Computed values

LDA+U+SOC run on stannite CuMn2InSe4 finished: total magnetic moment per atom = 0.00 Bohr magnetons per atom
DFT-PBEsol run on TiFeNiAl [#216] finished: total magnetic moment per atom = 0.05 Bohr magnetons per atom
DFT-PBEsol run on TaNiRhZn [#119], fixed TaIrRhZn cell finished: total magnetic moment per atom = 0.00 Bohr magnetons per atom
r2SCAN-L run on VMnIrPt [#47] (remark: doubtful) finished: total magnetic moment per atom = 0.44 Bohr magnetons per atom